DFT results

the gas-phase dissociative electron attachment e⁻ + SFCl → SCl⁻ + F / CCSD(T)//ωB97X-D3(BJ) (remark: not checked against measurements) / thermochemical threshold energy at 0 K: 0.99 eV